First-principles data

| crystal | system | theory | remark | Gibbs energy rise at 25 °C (between the two points that set ωB97M-V's barrier) [kJ/mol] |
|---|---|---|---|---|
| reaction of H₃PO₄ with Hf(OH)₃–OHf(OH)₃ (model compound for HfO₂) that cleaves the Hf–O linkage in aqueous solution | 1 further explicit water, [etchant] = 1 M, path with the metal binding the incoming group first | B3LYP-D4/C-PCM | this method missed its lab check; the metal has fewer neighbors than in many solids, so may react far more easily than its film; the metal may hold too few waters; ωB97M-V's barriers on metals are below measured ones; forms with a further bridge, which can be much lower, were left out | 41.5 |